Crystal & Symmetry & Theory & Result \\
\hline
YF$_3$ & P-3c1 & DFT (r2SCAN) & net spin moment 0.0 μB/atom \\
Fe4GeAs3 & Pm & DFT (r2SCAN) & mass density 7.76 g/cc; E$_{compound}$ − E$_{competing}$ phases 57 meV atom⁻¹; E$_{coh}$ 3.94 eV atom⁻¹; DOS at E$_F$ 0.49 per eV per atom \\